[r2SCAN] ScPd₇As₂ [I4/mmm]: product of resistivity and electron mean free path along the least favourable axis = 23.1 ×10⁻¹⁶ Ω m²
[r2SCAN] Mg₃Ni₄Ga [I4/mmm]: product of resistivity and electron mean free path along the least favourable axis = 10.9 ×10⁻¹⁶ Ω m², transport spin polarization Pt = 51 %
[r2SCAN] HfPt₈Cu₂ [C2/m]: product of resistivity and electron mean free path along the least favourable axis = 21.3 ×10⁻¹⁶ Ω m²
[r2SCAN] Ti₂Nb₃Zn₂ [C2/m]: product of resistivity and electron mean free path along the least favourable axis = 18.2 ×10⁻¹⁶ Ω m², transport spin polarization Pt = -5 %
[r2SCAN] ZrCo₂Si₂ [I4/mmm]: product of resistivity and electron mean free path along the least favourable axis = 17.0 ×10⁻¹⁶ Ω m²
[r2SCAN] Sc₃MgGa₁₂ [P4/mmm]: product of resistivity and electron mean free path along the least favourable axis = 12.1 ×10⁻¹⁶ Ω m²
[r2SCAN] HfFe4B [P6/mmm]: product of resistivity and electron mean free path along the least favourable axis = 15.2 ×10⁻¹⁶ Ω m², transport spin polarization Pt = 36 %
[r2SCAN] Y₂Ni₁₆Al [R3m]: product of resistivity and electron mean free path along the least favourable axis = 18.4 ×10⁻¹⁶ Ω m², transport spin polarization Pt = 57 %